DFT results

An O atom (bonded to 1 In, 1 Ga and 2 Zn; 3.91 Å from the defect) at an O vacancy (charge +2; the missing O was bonded to 1 In, 1 Ga and 1 Zn; nearest metals Ga at 2.1 Å, In at 2.5 Å, Zn at 2.5 Å, In at 3.3 Å and Ga at 3.4 Å) in low-density non-crystalline InGaZnO₄ (mass density 4.75 g/cm³) was studied in DFT (r2SCAN) (remark: such values missed their lab check; a learned potential made the glass), where its ¹⁷O quadrupole coupling constant (C_Q) equals -1.38 MHz and its quadrupolar asymmetry parameter ηQ equals 0.84.